Calculated properties

## intermetallic TaRu₆Al₅ (No. 65)
HSE06 results
mean density of states in a window of roughly ±0.4 eV centred on EF: 0.486 states/eV per atom

## potassium tantalum oxide (KTaO₃) (No. 221)
vdW-DF-cx results
B0: 201 GPa
measured: bulk modulus = 230 GPa

## tetragonal TlS (I4/mcm), (100) surface, 7.7 Å film
HSE06 results
EA: 4.17 eV

## intermetallic La₃RuSn (No. 11), (010) face, 3.6 Å thick film
PBEsol results
vacuum work function: 2.37 eV